Calculations on a free-standing 0.57 nm thick (001) film of TaP [I41md] (4 atomic layers, unlike faces with the top one Ta-terminated, with 9 O atoms/nm² adsorbed in an ordered layer on the top face, 300 K, current along the less conductive in-plane <100> axis) with PBEsol + non-self-consistent spin-orbit coupling on rescaled r2SCAN geometries (remark: not checked against measurements) yield a conductance per unit width in the ballistic limit of 3.03 G₀/nm, a conductance per unit cross-section in the ballistic limit of 0.414 ×10¹⁵ S/m², a ballistic G/A as a fraction of the bulk value of 11.6 and a ratio of electrical conductivity to that of the bulk for a common constant relaxation time of 12.0.
With DD-PBE0 on HSE06 geometries, we obtain for the Os_{Ga} defect in gallium(III) nitride (GaN) (charge 0, spin 1/2, about Cs symmetry, nucleus: Ga with 4 N at 1.95 to 1.96 Å, 3.21 Å from the atom with the most spin) an e²qQ/h for ⁶⁹Ga of 4.17 MHz and a N↑ − N↓ in the atom's Voronoi cell of 0.008 electrons.
With harmonic transition-state theory on RPBE//rev-vdW-DF2, we obtain for Al(C2H5)3* ⟶ Al(C2H5)2* + C2H5* on Al/Ir-terminated IrAl(110) with a CH2CHCH2 areal density of 2.9 per nm² (slab area 1.02 × 10⁻¹⁴ cm² per cell) (remark: an adsorbed state may be short-lived; it may split as it lands; the barrier may be too high, as the path starts above the reactants' lowest state; the layer rearranges into a higher form than its reference, and a lower one may exist; no saddle was found on the path; may be too fast, as any rise to the separated fragments isn't counted; the reactant is unbound in this method, so this means little) a log10(kf/s⁻¹) at 200 °C of -2.9, a log10(kf/s⁻¹) at 300 °C of -0.3 and a log10(kf/s⁻¹) at 400 °C of 1.6.
Calculations on an In atom (bonded to 6 O at 2.03 to 2.52 Å) in amorphous indium zinc oxide with an atomic In:Zn ratio of 5:1 (quenched, defect-free, sample ID 6) with r2SCAN with semicore states (remark: such values missed their lab check, which had only other elements; a learned potential made the glass) yield a ¹¹⁵In quadrupolar coupling constant C_Q of -181 MHz.
Calculations on the Cr_{La} defect in A-lanthana (μ_tot(q = 0) = 3 μB, μ_tot(q = -1) = 4 μB) with DD-r2SCAN (remark: one vibration describes it poorly; such barriers missed their lab check, and real ones can be far lower) yield an Eb (Marcus), electron capture, q = 0 of 0.06 eV.
With rev-vdW-DF2, we obtain for SiCl4 adsorbed on Ni/Si-terminated NiSi(111) precovered with 7.8 Ni per nm² (1.16 nm² cell) (remark: this method missed its lab check on clean surfaces; it binds differently on the clean surface) a shift in adsorption energy vs. the clean surface (positive if weaker) of -0.46 eV.
Calculations on an O atom (bonded to 2 In and 1 Ga; 2.60 Å from the defect) at an O vacancy (charge +2; the missing O was bonded to 2 In and 1 Ga; nearest metals Ga at 2.0 Å, In at 2.1 Å, In at 2.5 Å, In at 3.0 Å and In at 3.2 Å) in amorphous indium gallium oxide with an atomic In:Ga ratio of 1:2 with LAK on r2SCAN geometries (remark: such values missed their lab check; a learned potential made the glass) yield a C_Q(¹⁷O) of 4.26 MHz.
Calculations on the Co_6 cluster on α-cristobalite SiO2(101) (2.4 OSiMe3/nm², 2.4 OH/nm²) (lowest-energy structure found, unreacted with the surface) with HSE06+D3(BJ)//r2SCAN+rVV10 (remark: the same calculation in r2SCAN+rVV10 missed its lab check; may include a change of the surface itself; an atom lies within the surface; rests on an intact structure that is metastable against reacting with the surface) yield a binding energy per atom relative to free atoms (positive = bound) of 1.73 eV and a binding energy relative to separate adsorbed clusters of 4 and 2 atoms (positive if bound) of 1.95 eV.
Calculations on F_{O}–Zn_{Ga} in monoclinic gallium(III) oxide (charge +1, spin 1/2, on the Ga site with 4 O at a mean 1.84 Å and the O site with 3 Ga at a mean 1.91 Å, about C1 symmetry, nucleus: Ga with 4 O at 1.82 to 1.88 Å, 3.21 Å from the atom with the most spin) with HSE06 (remark: the isotropic part lacks core polarization) yield an isotropic hf interaction constant a of ⁶⁹Ga of -29.9 MHz and an anisotropic part (A∥ − a_iso)/2 of the ⁶⁹Ga hyperfine interaction of 0.59 MHz.
With PBEsol on HSE06 geometries, we obtain for B on Si's site next to Te on Si's site in diamond cubic Si [Fd-3m] (charge 0, spin 1/2, about Cs symmetry, nucleus: B with 3 Si at 2.07 Å and 1 Te at 2.40 Å, part of the defect, 4.24 Å from the atom with the most spin) (remark: the cell is far too small for this state; sensitive to the k-mesh) an a_iso(¹¹B) of 2.34 MHz, an A_dip(¹¹B) (A∥ = A_iso + 2A_dip) of 2.20 MHz, a ¹¹B nuclear quadrupole coupling eQV_zz/h of 2.27 MHz and a N↑ − N↓ in the atom's Voronoi cell of 0.041 electrons.
Calculations on the reaction Ta-N + HCl → Ta-Cl + H-N of one molecule with one Ta-N bond in amorphous Ta3N5 (at one 2.06 Å bond picked as typical, with the attacked Ta bonded to 5 N, and the leaving N to 4 Ta at angles of 100°, 112° and 134° to the bond) with r2SCAN on r2SCAN+rVV10 geometries (remark: the same calculation in r2SCAN+rVV10 missed its lab check on reaction energies; a learned potential made the glass; other bonds change too; the search is unsure in glasses with a metal; the molecule splits at another bond first; the attacked bond doesn't fully break) yield a net reaction energy E_rxn (reference: molecule in vacuum and empty glass matrix, negative values favorable) of 2.31 eV.
With r2SCAN+rVV10, we obtain for a Pca2_1 Hf0.5Zr0.5O2(111) ferroelectric capacitor with Rh(111) electrodes under short-circuit boundary conditions (6 cation planes thick, ordered alloy, fcc Rh strained to fit the film, abrupt single-domain model, polarization counted from cubic fluorite, with 1/2 F added for each outermost cation at its top interface, polarized away from the top interface, planes counted from the interface that the polarization points away from) (remark: not checked against measurements) a PDOS of cation plane 1 at the Fermi level of 0.026 per eV per cation, a PDOS of cation plane 2 at the Fermi level of 0.0011 per eV per cation, a PDOS of cation plane 3 at the Fermi level of 8e-05 per eV per cation, a PDOS of cation plane 4 at the Fermi level of 0.00023 per eV per cation, a PDOS of cation plane 5 at the Fermi level of 0.0041 per eV per cation and a PDOS of cation plane 6 at the Fermi level of 0.075 per eV per cation.
With HSE06, we obtain for Ir on In's site in InAl3P4 [P-43m] (an ordered alloy) a ZPL energy for hole capture by the -1 charge state of 1.40 eV, a Franck–Condon shift for hole capture at charge -1 of 0.24 eV, a mean phonon energy of the q → q + 1 hole-capture transition with q = -1 of 37 meV, a lower limit of the Huang-Rhys parameter for hole capture at q = -1 of 6.5, a classical barrier for nonradiative hole capture in charge state -1 of 1.36 eV and a peak photon energy emitted if hole capture by the -1 charge state is radiative of 1.15 eV.
With DD-PBE0 on HSE06 geometries, we obtain for C_{O}–Y_{Zr} in monoclinic zirconium dioxide (charge +2, spin 1/2, on the O site with 3 Zr at a mean 2.09 Å, about C1 symmetry, nucleus: O with 1 C at 1.37 Å, 1 Zr at 2.15 Å and 1 Y at 2.30 Å, 1.37 Å from the atom with the most spin) an isotropic part of the ¹⁷O hyperfine tensor of -12.0 MHz, an anisotropic part b of the ¹⁷O hyperfine interaction (A∥ = a_iso + 2b) of -21.0 MHz, a ¹⁷O quadrupole coupling constant of -7.48 MHz and a N↑ − N↓ in the atom's Voronoi cell of 0.121 electrons.
With ωB97X-D3(BJ), we obtain for gaseous NbF4(OiPr)⁺ (doublet, cation of: tetrafluoro(isopropoxo)niobium) (remark: the ion is at best metastable) a maximum Hirshfeld atomic spin population for F of 0.01 and a net spin on the OCH(CH₃)₂ ligand by Hirshfeld partitioning of 0.97.
With r2SCAN+rVV10, we obtain for a single Ta atom adsorbed at the B step edge (triangular microfacet) of Ir(111) (remark: this method missed its lab check on metal adatoms; the program warned about an electronic state) a ΔE_ads at the bottom of the step, from the free atom (negative for exothermic adsorption) of -9.479 eV.
Calculations on HBr on zinc-blende ZnS(110) covered by one H2S per top-layer Zn, one third dissociated to SH + H (coverage 0.82 per nm², reacted: split into Br (on Zn) and H (on S), 1 Br-H bond opened) with rev-vdW-DF2//r2SCAN+rVV10 (remark: not checked against measurements; other products may be lower) yield an adsorption energy with surface reaction, referenced to the gas-phase molecule (exothermic negative) of -0.64 eV.
Calculations on the reaction Ru(dmbd)(CO)3* → Ru(dmbd)(CO)2* + CO* on Al-terminated RuAl(100) precovered with 4.3 C2H5 per nm² (1.61 nm² cell, dmbd: 2,3-dimethylbutadiene) with rev-vdW-DF2 (remark: this method missed its lab check on clean surfaces' barriers; the saddle has no imaginary mode on a rigid slab) yield a transition-state energy relative to the adsorbed reactant of 1.10 eV and an ETS − E(gas-phase reactant) of 0.54 eV.
Calculations on adsorbed SiH3 on Mo(321) with preadsorbed F at 10.8 atoms/nm² (slab area 1.11 × 10⁻¹⁴ cm² per cell) with RPBE//rev-vdW-DF2 (remark: the same calculation in rev-vdW-DF2 missed its lab check on clean surfaces; the layer rearranges into a higher form than its reference, and a lower one may exist) yield a ΔE_form (ref. SiH4(g) and H2(g)) of 0.04 eV and a shift in adsorption energy vs. the clean surface (positive if weaker) of 1.93 eV.
With ωB97M-V/SMD//B3LYP-D4, we obtain for the aqueous oxidation of the Si-Si bond of SiH(OSiH3)2-SiH3 (a cluster model of silicon's native oxide) by H2O2 with HF (3 further explicit waters, etchant at 1 mol/L, its parts already together, one-step oxidation) (remark: this method missed its lab check; the change with temperature is unreliable) a ΔG‡ at 80 °C (maximum rise in G from the reactants or any prior minimum) of 120.2 kJ/mol and a log10 of the reaction rate per bond in 1/s from the Eyring equation at 80 °C with the preassociated etchant complex at 1 M of -4.9.
Calculations on a freestanding 1.19 nm (101) film of molybdenum disilicide (MoSi2) [I4/mmm, No. 139] (12 atomic layers, Si termination top and bottom, bulk-truncated d12(Si–Mo) = 0.99 Å, ordered H adatoms (7.4 nm⁻²) on the top face only) with r2SCAN (remark: this method missed its lab check on elements' work functions) yield an electron work function W, mean of the top and bottom sides of 4.72 eV.
With r2SCAN, we obtain for Si at the Σ3 (111)[1-10] symmetric tilt grain boundary in bcc W (interstitial, 2.87 solute atoms per nm²) a smallest distance between an silicon atom and any tungsten atom of 2.33 Å, a Bader charge of the Si solute of -0.25 e and a GB expansion along the plane normal, referenced to the clean GB of 0.29 Å.
Calculations on an ordered alloy with Pt substituting for 1 of 16 Ru atoms in ruthenium metal (Ru) [P63/mmc, No. 194] (neutral Ru15Pt supercell, space group P-6m2, uniaxial tension along [0001], all other stress components relaxed) with RPBE yield a true tensile stress at 1% strain of 5.06 GPa, a true tensile stress at 2.5% strain of 12.1 GPa, a true tensile stress at 5% strain of 22.4 GPa, a true tensile stress at 7.5% strain of 30.5 GPa, a true tensile stress at 8.8% strain of 33.2 GPa and a true tensile stress at 10% strain of 34.2 GPa.
With G0W0 from r2SCAN + r2SCAN relaxation energies, we obtain for Bi on P's site in InAlP2 [P-4m2] (remark: not converged with the cell's size; spin-orbit coupling matters here, and is left out; not checked against measurements) a trap level Et − Ev (+1/0) of 0.31 eV.